SevenNet-0 (machine-learned potential) run on indium lithium oxide InLiO in P4/mmm finished: cell volume per atom = 13.9 Å^3/atom